(101)-oriented alpha-cristobalite SiO2 with a silanol number of 4.9 OH/nm2 (all single silanols), reaction O-SiHCl2* + H2O2 → O-SiCl2(OH)* + H2O (oxidant's insertion; following O-H* + SiHCl3 → O-SiHCl2* + HCl; the grafted Si is bonded to one O of the surface), in-plane supercell area of 1.63 nm² by r2SCAN+rVV10 (remark: not checked against measurements; a lower path may exist) => activation barrier (from the adsorbed state) 0.81 eV, transition-state energy (relative to the separated reactants) 0.09 eV, reverse barrier (from the adsorbed products) 5.20 eV, overall barrier (largest rise from any state to a later one, desorption included) 1.05 eV